## Ti5W (No. 12)
HSE12s results
calculated band gap: 0.00 eV

## Heusler TiPd2Sn (Fm-3m)
r2SCAN results
calculated band gap: 0.00 eV

## Hg3Mg2Se3Te2 (No. 160), +3% biaxial strain in the (0001) plane
N12 results
calculated band gap: 0.00 eV

## Al2BP3 (P3m1), -1% biaxial strain in the (0001) plane
rSCAN results
calculated band gap: 1.23 eV

## AlRhI6 (No. 5)
r2SCAN+D3(BJ) results
calculated band gap: 1.37 eV

## AlZnNO (No. 29)
DD-r2SCANH results
calculated band gap: 4.65 eV

## rock-salt barium telluride (No. 225)
HSE06 results
calculated band gap: 2.31 eV

## rutile SnO2 (P42/mnm), -1% biaxial strain in the (100) plane
r2SCAN results
calculated band gap: 1.85 eV
observed: unstrained SnO2 (rutile, P42/mnm): band gap 3.6 eV (direct, low temperature)

## CdSn3Se4 (P4/mmm), +1.5% shear strain between [100] and [001]
r2SCAN results
calculated band gap: 0.00 eV

## VMg5O6 (No. 12)
HSE06 results
calculated band gap: 3.06 eV

## CsCl-type MnNi, -0.8% uniaxial strain along [110]
r2SCAN results
calculated band gap: 0.00 eV
observed: unstrained MnNi (L1_0, P4/mmm): band gap 0 eV (a metal, no gap)

## HgAg2GeTe2S2 (No. 5)
GW (G0W0@r2SCAN) results
calculated band gap: 0.64 eV

## Ga5InP3As3 (No. 156), on the lattice of InGa5P3Sb3
PBEsol results
calculated band gap: 0.00 eV

## VLiBeO4 (No. 82)
HSE06 results
calculated band gap: 5.30 eV

## AlSCl (No. 156)
B3LYP results
calculated band gap: 5.48 eV

## BiCu2LiS4 (No. 121)
r2SCAN results
calculated band gap: 0.00 eV

## CrGa4 (Im-3m)
HISS results
calculated band gap: 0.00 eV

## GeBi2Te4 (No. 166)
LDA results
calculated band gap: 0.41 eV
observed: band gap 0.18 eV

## ordered MgSe0.5Te0.5 (No. 166)
HSEsol results
calculated band gap: 1.11 eV

## ZnCdSrSi2 (No. 119)
WC results
calculated band gap: 0.00 eV

## AgScSe2 (No. 164), at 2 GPa
LDA results
calculated band gap: 0.27 eV

## GaAl2As3 (I-4m2), +1.2% biaxial strain in the (110) plane
TASK results
calculated band gap: 2.29 eV

## cadmium oxide (CdO) (No. 160), -2% uniaxial strain along [0001]
HSE06 results
calculated band gap: 1.08 eV
observed: unstrained CdO (Fm-3m): optical gap 2.3 eV (direct)

## ScCsGeBr6 (No. 149)
HSE06 results
calculated band gap: 3.88 eV

## Ti8Mg3Cd (C2/m)
r2SCAN results
calculated band gap: 0.00 eV

## ordered BaAs0.25P2.75 (No. 1)
HSE06 results
calculated band gap: 2.04 eV

## Hg2CdMgSe4 (No. 121), +0.8% uniaxial strain along [100]
GW (G0W0@r2SCAN) results
calculated band gap: 1.08 eV

## InB3P4 (P-4m2)
HSE06 results
calculated band gap: 0.67 eV

## Hf3Se (No. 63)
HSE06 results
calculated band gap: 0.00 eV

## ZnSrBaGe (No. 38)
HSE12s results
calculated band gap: 0.00 eV

## Mg2Zr3 (No. 166), on the lattice of Ti3Mg2
vdW-DF-C09 results
calculated band gap: 0.00 eV

## PtPdCo4 (F-43m)
AM05 results
calculated band gap: 0.00 eV